Simulation summary

Task: estimate the r2SCAN meta-GGA result for K<sub>2</sub>MgSi (space group P6<sub>3</sub>/mmc, no. 194).
Answer: volume 32.2 Å^3/atom

Q: What does r²SCAN+rVV10 give for Ba<sub>3</sub>Br<sub>2</sub>O<sub>4</sub>Pd<sub>2</sub> (space group I4/mmm, no. 139)?
A: The ΔE<sub>f</sub> is -2.03 eV atom⁻¹.

Task: estimate the DFT (PBEsol) result for Ca<sub>15</sub>HfO<sub>48</sub>PbSe<sub>15</sub> (space group P1, no. 1).
Answer: magnetic moment per atom 0.00 μ_B/atom

Q: What does r²SCAN+rVV10 give for a neutral Se vacancy in ScInSe2 (space group R-3m) (Se-rich)?
A: The formation energy is 3.47 eV.

Task: estimate the DFT (PBEsol) result for GaInO<sub>3</sub> II.
Answer: theoretical VBM–CBM gap 1.51 eV
When GaInO3 (β-Ga2O3 type, C2/m) is measured, the band gap is 3.3 eV (approximate).

Q: What does r2SCAN meta-GGA give for GdO<sub>12</sub>PaZr<sub>4</sub> (space group C2/m, no. 12) (remark: the magnetic order is undecided)?
A: The magnetic moment per atom is 0.39 μ_B/atom.

Q: What does r²SCAN+rVV10 give for Al<sub>25</sub>Cu<sub>5</sub>S<sub>39</sub>Te (space group P1, no. 1)?
A: The theoretical VBM–CBM gap is 1.66 eV.

Q: What does r²SCAN+rVV10 give for Mn<sub>2</sub>S<sub>6</sub>Ta<sub>3</sub> (space group C222<sub>1</sub>, no. 20)?
A: The ΔE<sub>f</sub> is -1.15 eV atom⁻¹.